Simulation summary

r2SCAN predicts that Co₂Pd₆Ni (Fmmm) (-0.75% biaxial strain in the (001) plane) has a net moment of 0.77 μB/atom.